Computed values

TaAu5 (space group Cmmm) by HSE06 => θD from the mean sound velocity 170.0 K
Gd3AlC (space group Pm-3m), -3.6% biaxial strain in the (001) plane by PBEsol => electronic density of states near the Fermi level (within about 0.2 eV) 0.509 states/eV per atom, spin polarisation in the vicinity of the Fermi level -21.00 %, largest local spin magnetic moment μ_spin 6.945 μ_B, E(ε) − E(0) 34.64 meV atom⁻¹, mean in-plane normal stress in the tension-positive convention -7.112 GPa